First-principles data

AMSET without the carriers' screening of phonons (r²SCAN's bands fitted to HSE06's, with spin-orbit coupling) run on Ca6Sn2NF [Fm-3m], temperature: 600, bands: hse06, carriers: holes, doping: 19 finished: p-type Seebeck coefficient S (10¹⁹ cm⁻³, 600 K, AMSET) = 255 uV/K, AMSET power factor S²σ at optimal hole doping at 600 K = 15.7 μW/(cm K²), maximum p-type power factor along the best axis at 600 K from AMSET = 15.7 μW/(cm K²), thermoelectric power factor (PF) anisotropy ratio, best/worst axis, with hole doping optimized for the best axis (AMSET, T = 600 K) = 1.0, dimensionless figure of merit at 600 K, optimized over hole concentration, for an assumed phonon thermal conductivity = 0.59
r2SCAN run on YCuSb2 [P4/nmm] finished: cell volume per atom = 22.9 Å³/atom
DD-r²SCANH with spin-orbit coupling run on TaSbO5 [Cc] finished: calculated VBM–CBM gap = 5.11 eV
r²SCAN+rVV10 run on calcium metaborate-I finished: ΔEf = -2.95 eV per atom; vs lab value: formation enthalpy = -2031 kJ/mol, or -3.007 eV/atom (orthorhombic)